First-principles data

Compound & Symmetry & Case & Method & Result & experiment \\
\hline
BaAs2N4 & I422 & (100) surface & DFT-r2SCAN & semilocal ionisation energy 6.02 eV; semilocal electron affinity 2.95 eV & - \\
Ti7Ta5Pd16 & P4/mmm & interstitial C & DFT-r2SCAN & binding energy of one added C atom 1.35 eV; volume that one added C atom takes up 7.6 Å³; change of the cell's net moment with one C atom added 0.00 μB & - \\
Zr & Fm-3m & - & DFT-r2SCAN & mean surface energy of the equilibrium shape 1.63 J/m²; flatness of the equilibrium shape 1; elongation of the equilibrium shape 1; sphericity of the equilibrium shape 0.98; formation energy of a 5 nm particle 0.361 eV per atom & Zr (α (hcp), P63/mmc): mean surface energy 1.9 J/m² \\
Ca5In2O6 & R-3m & - & DFT-r2SCAN & volume 15.4 Å³/atom & - \\